HSE06 on r2SCAN geometries run on CdTe (space group F-43m) doped with 4.5×10²⁰ cm⁻³ Sb occupying 3.12% of the Te sublattice, ordered doping with neutral centers, lattice parameters constrained to undoped r2SCAN+rVV10 values, excluding spin-orbit coupling (remark: not checked against measurements) finished: centroid of the Sb p resonance in the valence band relative to E_VBM = -0.45 eV, bottom of the Sb p level in the valence band (above the valence band edge) = -0.45 eV, maximum energy of the Sb p level in the valence band, relative to the valence band maximum = -0.45 eV, occupancy of the Sb-derived p level in the VB = 100 %, share on Sb of the Sb p level in the valence band = 33 %